Computed values

- ordered Ba₀.₇₅Sr₀.₂₅ZrO₃ (space group No. 6): GGA-PBE energy of mixing from SrZrO3 and BaZrO3 in the Pnma structure 9.318 meV/atom